First-principles data

| Formula | Symmetry | Functional | Remark | Energy of formation [eV per atom] |
|---|---|---|---|---|
| Sr4Ni4Sn7Si | Cm | AM05 | doubtful: it includes the strain energy of another functional's geometry | -0.47 |
| NbO₂I | Pnma, no. 62 | HSE06+D3(BJ) | doubtful: it includes the strain energy of another functional's geometry | -2.21 |
| Mg₄Y₅Zn | P4/mmm, no. 123 | WC | doubtful: it includes the strain energy of another functional's geometry | -0.14 |
| Al₂B₃P₄As | R3m, no. 160 | r²SCAN+D4 | - | -0.28 |
| Ba₂Ta₅Nb₃O₁₂ | Fmmm, no. 69 | r²SCAN+rVV10 | doubtful: it includes the strain energy of another functional's geometry | -2.73 |
| AuCu₂Sn | Amm2, no. 38 | LDA | doubtful: it includes the strain energy of another functional's geometry | 0.04 |
| VFe2S4 | Pm | revTPSS | doubtful: it includes the strain energy of another functional's geometry | -0.57 |
| Na₂HgSnSe₄ | I-4, no. 82 | PET-OMAD-S (machine-learned potential) | - | -0.60 |
| Cs₂InBr₅ | I4mm, no. 107 | PET-OMat-S+D3(BJ) (machine-learned potential) | - | -1.63 |
| Nb₂Se | C2/m, no. 12 | r2SCAN | - | -0.62 |
| Hf5Se8 | C2/m | r2SCAN | - | -1.48 |
| Na2PtS2 | Immm | GAM | - | -0.71 |
| La₄ZnAl₂ | R-3m, no. 166 | HSE06 | doubtful: it includes the strain energy of another functional's geometry | -0.30 |
| K₈Na₃Tl₁₃ | R-3m, no. 166 | rMS-RPBEl | doubtful: it includes the strain energy of another functional's geometry | -0.14 |
| AgSnSb | F-43m, no. 216 | r2SCAN | - | 0.12 |
| V5Sn | Cmmm | r2SCAN | - | -0.06 |